First-principles data

compound	space group	system	method	computed gap between the highest occupied and lowest unoccupied levels [eV]
monoclinic Hg₂Zn₂S₃Te	Pm	Br_Te (next to 3 Hg and 1 Zn), sublattice concentration 1/4	PBEsol	0.000
cubic Ru-Sn compound Ru₃Sn₇	Im3̄m	In_Sn (4-fold site), doped with 3.57% indium	r2SCAN+SOC	0.000